When ZrPdP in P-62m is calculated with r2SCAN+rVV10, the DOS near EF (about ±0.2 eV) is 0.648 states/eV per atom.
When Zr2CoRh in #123 is calculated with LDA, the DOS near EF (about ±0.2 eV) is 1.095 states/eV per atom, the mean Fermi speed is 3.859 10⁵ m/s and the maximum site-projected spin moment is 0.000 μB.
We ran GGA-PBEsol on SrPd2SiSb in I4mm and found that its DOS near EF (about ±0.2 eV) is 0.496 states/eV per atom, its GH is 34.37 GPa, its VRH Young's modulus is 91.58 GPa, its elastic stiffness constant C11 is 151.1 GPa, its elastic stiffness constant C12 is 46.41 GPa and its elastic stiffness constant C13 is 72.57 GPa.
When ordered YIn0.5Al0.5 in #38 (at the lattice parameters of Y2InSn) is calculated with optB88-vdW, the DOS near EF (about ±0.2 eV) is 0.924 states/eV per atom.
When CoCuSn2 in P-3m1 is calculated with HSE, the DOS near EF (about ±0.2 eV) is 0.433 states/eV per atom and the mean Fermi speed is 8.304 10⁵ m/s.
We ran optB88-vdW on Ga4PSb3 in Cm (-2.4% biaxial strain in the (001) plane, other dimensions held) and found that its DOS near EF (about ±0.2 eV) is 0.034 states/eV per atom.
We ran LDA+U+SOC on Sc2TiGaO in P4/mmm and found that its DOS near EF (about ±0.2 eV) is 0.589 states/eV per atom, its maximum site-projected spin moment is 0.689 μB and its max. abs. orbital moment on a single atom is 0.039 μB.
When ZrTi2NbN4 in R3m is calculated with GGA-PBEsol, the DOS near EF (about ±0.2 eV) is 0.393 states/eV per atom, the GH is 174.0 GPa, the VRH Young's modulus is 436.7 GPa, the elastic stiffness constant C11 is 507.8 GPa, the elastic stiffness constant C12 is 164.8 GPa and the elastic stiffness constant C13 is 210.8 GPa.
We ran LDA on LaAgMgGa4 in P4/mmm and found that its DOS near EF (about ±0.2 eV) is 0.411 states/eV per atom.
We ran GGA-PBEsol on MoRu4Co in R3 and found that its DOS near EF (about ±0.2 eV) is 1.188 states/eV per atom, its GH is 165.9 GPa, its VRH Young's modulus is 424.6 GPa, its elastic stiffness constant C11 is 537.4 GPa, its elastic stiffness constant C12 is 218.5 GPa and its elastic stiffness constant C13 is 198.4 GPa.
We ran HSE on LaCo2B2 in #70 (at the lattice parameters of YCo2B2) and found that its DOS near EF (about ±0.2 eV) is 0.321 states/eV per atom.
We ran r2SCAN+D3(BJ) on TiZrTaS6 in #156 and found that its DOS near EF (about ±0.2 eV) is 0.330 states/eV per atom, its GH is 30.04 GPa, its VRH Young's modulus is 73.03 GPa, its elastic stiffness constant C11 is 153.3 GPa, its elastic stiffness constant C12 is 33.79 GPa and its elastic stiffness constant C13 is 9.23 GPa.
When Ti4TaV3Mn2 in #38 (+3% strain along the [100] axis, no transverse cell relaxation) is calculated with HSE, the DOS near EF (about ±0.2 eV) is 0.658 states/eV per atom, the elastic strain energy is 10.03 meV atom⁻¹ and the σ (uniaxial, tension positive) is 6.569 GPa.
When CoB (cobalt monoboride) in #187 is calculated with r²SCAN, the DOS near EF (about ±0.2 eV) is 0.400 states/eV per atom and the mean Fermi speed is 2.259 10⁵ m/s.
We ran vdW-DF-cx on Nb4Au3 in #191 (remark: doubtful) and found that its DOS near EF (about ±0.2 eV) is 0.983 states/eV per atom.
When 1T-titanium(IV) selenide (+2.4% uniaxial strain parallel to [1-100]) is calculated with rVV10, the DOS near EF (about ±0.2 eV) is 0.340 states/eV per atom, the mean Fermi speed is 3.071 10⁵ m/s, the elastic strain energy is 3.892 meV atom⁻¹ and the σ (uniaxial, tension positive) is 2.285 GPa.